Simulation summary

When LaYAl2O6 (Imm2) (P = 6 GPa) is calculated with rev-vdW-DF2 (remark: doubtful), the harmonic average of the effective mass of holes over crystal directions is 1.034 mₑ.